Simulation summary

Calculations on CaLaPdGa [F-43m, #216] with mBEEF yield a density of states within about 0.2 eV of the Fermi level of 0.720 states/eV per atom and a mean Fermi velocity of 4.417 10⁵ m/s.
With hybrid DFT (HSE06), we obtain for TaZr2 [Cmmm, #65] (at the lattice parameters of TaNb2) a density of states within about 0.2 eV of the Fermi level of 1.268 states/eV per atom.
Calculations on Fe3Ni4Ge [P4/mmm, #123] (under an applied pressure of 8 GPa) with PBEsol+SOC yield a density of states within about 0.2 eV of the Fermi level of 0.803 states/eV per atom, a largest spin moment on one atom of 2.613 μB and a largest orbital moment on one atom, in size of 0.062 μB.
Calculations on Y2PdSn [Amm2] with vdW-DF yield a density of states within about 0.2 eV of the Fermi level of 0.581 states/eV per atom and a mean Fermi velocity of 3.256 10⁵ m/s.